HSE06 ΔSCF on r2SCAN geometries gives an O atom (neighbours Zn at 1.92 Å (which has 4 O), Zn at 1.98 Å (4 O), Zn at 2.01 Å (4 O), In at 2.25 Å (5 O)) in amorphous indium zinc oxide with an atomic In:Zn ratio of 1:5 (defect-free quenched configuration #1) (remark: not checked against measurements; a learned potential made the glass) a core-level O 1s binding-energy shift (relative to its element's mean in the defect-free film) of 0.03 eV.
ωB97M-V//r2SCAN+rVV10 predicts that the reaction O-[C5H13O2Si]* + Hf(NMe2)4 → O-Hf(NMe2)3* + [C5H13O2Si]NMe2 (Hf(NMe2)4 = tetrakis(dimethylamido)hafnium) at a full inhibitor layer of trimethoxy(propyl)silane (bound by Si(nPr)(OMe)3 + H* → SiC5H13O2* + CH4O; 1.6 per nm²) on amorphous Ta2O5 surface with an OH density of 4.7 nm⁻² (1.27 nm² periodic slab model) (remark: not checked against measurements; one patch of a glass that a learned potential made; other bonds change too; the slab has a lower form) has a reaction energy (from the separated reactants to the adsorbed products) of -1.02 eV.
harmonic transition-state theory on r2SCAN+rVV10//rev-vdW-DF2 predicts that the reaction Rh(acac)3* → Rh(acac)2* + acac* on Rh(111) precovered with 5.1 O per nm² (1.57 nm² cell, acac: acetylacetonate) (remark: the same calculation in rev-vdW-DF2 missed its lab check on clean surfaces' barriers; the energy of spin polarization is rev-vdW-DF2's; DFT didn't follow the whole path; the slab's lower magnetic state isn't used; may be too fast, as any rise to the separated fragments isn't counted) has a log10 of the forward rate constant in s⁻¹ (200 °C) of -1.2, a log10 of the forward rate constant in s⁻¹ (300 °C) of 1.5 and a log10 of the forward rate constant in s⁻¹ (400 °C) of 3.5.
DFT-HSE06 gives O interstitial in a stack of monoclinic HfO2(010) between two Pt(111) electrodes (d = 1.9 Å from the electrode's outermost plane, interface 1, 9.4×10¹³ cm^-2) (remark: one site in one model; run without spin) a number of Bader electrons that the electrode gains from the defect of -0.91 and a Bader charge of the O atom of -1.18 e.
rev-vdW-DF2 gives O-precovered Mo(110) (10.7 O per nm²) with adsorbed CO2 (periodic surface cell of 1.12 square nanometres) (remark: the layer has a lower arrangement that the search missed) a net Bader charge on the adsorbate of -0.92 e, a work function change on adsorption of 0.45 eV and a highest harmonic wavenumber of the adsorbate of 1621 cm-1.
PBEsol ΔSCF on r2SCAN+rVV10 geometries predicts that a C atom (bonded to 2 O, and to O of the surface) of intact adsorbed CO2 on pristine surface of amorphous InGaZnO4 (surface coverage 0.86 nm⁻²) (remark: not checked against measurements; one small patch, and a learned potential made the glass; a bond of the surface opens; less sure, as electrons probably drifted into a level that the hole pulls down) has a core-level C 1s binding-energy shift (relative to C bonded to 2 O in gaseous CO2) of -2.04 eV.
DD-PBE0 + transition-state theory with r2SCAN prefactors predicts that interstitial H in amorphous In-Ga-Zn-O with an In:Ga:Zn atomic ratio of 4:2:3 (model 2 (168 atoms/cell)) (remark: a learned potential made the glass; the activation energy is too high, to judge by measurements) has an activation energy of the defect's diffusivity (charge +1, 100 to 400 °C) of 1.50 eV and a log10 of the diffusivity's Arrhenius prefactor in cm²/s (charge +1, 100 to 400 °C) of -0.7.
DFT-r2SCAN predicts that 4H-SiC (P63mc) with a substitutional Al concentration of 3.0×10²¹/cm³ (6.25% of Si lattice sites) (r2SCAN cell dimensions of the dopant-free crystal, periodic neutral dopants, h site 4-fold coordinated by C, local point group 3m, spin-orbit effects excluded) (remark: not checked against measurements; another form is close in energy, and other methods may prefer it) has a number of free holes per dopant of 1.
a collision-limit estimate on ωB97M-V//PBE0-D3(BJ) with Lindemann falloff gives the gas-phase reaction TiF4 → TiF3 + F (remark: not checked against measurements) a log10 of an upper bound on the rate constant in s⁻¹ (300 °C, in 100 Pa of N2) of -32.2.
DFT-HSE06 gives a P-for-Si substitution in beta-Si3N4 (charge -2, spin 1/2, about C1 symmetry, nucleus: N with 2 Si at 1.64 Å, 2.45 Å from the atom with the most spin) (remark: this charge is never the stable one) an isotropic ¹⁴N hyperfine coupling a of 37.6 MHz, an axial ¹⁴N hyperfine coupling b (A∥ = a + 2b) of 4.47 MHz, a quadrupole coupling eQVzz/h of ¹⁴N of -1.45 MHz, a field-gradient asymmetry η of 0.49, a net spin on the atom (in its Voronoi cell) of 0.102 electrons and a net s spin on the atom (in its PAW sphere) of 0.013 electrons.
HSE06 ΔSCF gives an O atom (bonded to 1 H at 0.98 Å, 1 Ga at 1.99 Å, 1 Zn at 2.17 Å and 1 In at 2.44 Å; bonded to the added H; 4.0 Å into the amorphous InGa3Zn2O8 from the interface) at Hf on Ga's site with added H (charge +2; 2.5 Å into the amorphous InGa3Zn2O8 from the interface) in a stack of amorphous Al2O3 film on amorphous InGa3Zn2O8 (remark: atoms' shifts narrowly missed their lab check; one small model of the interface; includes a wider rearrangement of the stack) a core-level O 1s binding-energy shift (relative to the mean line inside the amorphous InGa3Zn2O8 without the defect) of 1.82 eV.
ωB97M-V//PBE0-D3(BJ) predicts that gaseous PbMe (remark: spin-orbit coupling is treated only roughly) has a ground-state spin multiplicity of 2.